Simulation summary

| crystal | space group | system | theory | remark | result |
|---|---|---|---|---|---|
| TaNi4Ga | C2/m, monoclinic | (100) slab, 4.2 Å thick layer | MACE-MPA-0 (machine-learned potential) | - | surface energy 1.74 J/m2 |
| InGa3Se3S | Pm, monoclinic | isolated sheet, 2-layer | LDA | doubtful | hole mass (harmonic mean over directions) 2.491 m_e |
| VAlO3 | P21/m, monoclinic | (100) slab, 14.7 Å thick layer | HISS | not the ground state | net moment 0.40 μB/atom |
| tetragonal lead(II,IV) oxide | - | substitutional palladium impurity at the lead site (Pd_Pb) (6-fold site), 1 of 12 replaced | LDA | doubtful: it includes the strain energy of another functional's geometry | substitution energy 1.14 eV |
| Ti6GeSi2 | P-62m, hexagonal | (10-10) slab, 5.9 Å thick layer | PBEsol | - | density of states within about 0.2 eV of the Fermi level 1.615 states/eV per atom |
| InGa3P3As | Cm | Si substituting for P (site 2 of 4), 1 in 12 | HSE06 | - | computed widest gap near the Fermi level 1.569 eV; computed gap between filled and empty levels 0.000 eV |
| Hf4ZrC2N3 | I4mm, tetragonal | neutral missing nitrogen atom (V_N) (site 3 of 3), 50-site supercell | SG4 | - | density of states within about 0.4 eV of the Fermi level 0.253 states/eV per atom |
| Au8Sn | I4/mmm, tetragonal | - | HSE06 | - | density of states within about 0.2 eV of the Fermi level 0.238 states/eV per atom |